First-principles data

Crystal	Space group	Case	Method	Remark	min. optical phonon freq. at Γ (imag. as negative) [1/cm]
In₅Sb₃Bi₂	R3m, no. 160	-	PET-OMat-S (machine-learned potential)	-	12.96
NiSi	Pmmn, no. 59	+1.2% biaxial strain in the (010) plane	SevenNet-0 (machine-learned potential)	doubtful: it relaxed to a cell whose proportions differ from the given one's by over 8%	153.5
ordered Na₀.₅Li₀.₅CuSe	P4mm, no. 99	-	MACE-MPA-0 (machine-learned potential)	-	66.64
Ruddlesden-Popper Sr2TiO4	I4/mmm	-	CHGNet 0.3.0 (machine-learned potential)	-	100.5